Within DD-RSH-CAM, the Mn_Mg defect in Al2MgO4 spinel (remark: this charge state isn't settled) is found to have a distance from the Mn atom to its nearest neighbour, O (charge 0) of 2.00 Å and a displacement of the Mn atom from the lattice site (charge 0) of 0.00 Å.

Within r2SCAN, Mn on Ta's site in ferroelectric LiTaO3 (space group R3c) is found to have a distance from the Mn atom to its nearest neighbour, O (charge +2) of 1.66 Å, a displacement of the Mn atom from the lattice site (charge +2) of 0.07 Å, a distance from the Mn atom to its nearest neighbour, O (charge -1) of 1.87 Å, a displacement of the Mn atom from the lattice site (charge -1) of 0.02 Å, a distance from the Mn atom to its nearest neighbour, O (charge -2) of 1.91 Å and a displacement of the Mn atom from the lattice site (charge -2) of 0.02 Å.

Within DD-RSH-CAM, the Mn_Mg defect in ordered Mg0.5Zn0.5O (space group Pmc2_1, #26) (an ordered alloy) is found to have a distance from the Mn atom to its nearest neighbour, O (charge 0) of 2.04 Å and a displacement of the Mn atom from the lattice site (charge 0) of 0.00 Å.

The Mn_Zr defect in TiZrPb2O6 (space group R3m, #160) was studied in HSE06, where its distance from the Mn atom to its nearest neighbour, O (charge -2) equals 2.05 Å, its displacement of the Mn atom from the lattice site (charge -2) equals 0.14 Å, its distance from the Mn atom to its nearest neighbour, O (charge -3) equals 2.06 Å and its displacement of the Mn atom from the lattice site (charge -3) equals 0.14 Å.